DFT results

When RbKNaTiOF5 (space group Imm2) is calculated with SevenNet-l3i5 (machine-learned potential), the lowest optical phonon at the zone centre (negative if imaginary) is 28.60 cm⁻¹.

When In3GaSe4 (space group R3m) (+0.8% uniaxial strain along [11-20]) is calculated with rVV10, the lowest optical phonon at the zone centre (negative if imaginary) is 18.27 cm⁻¹.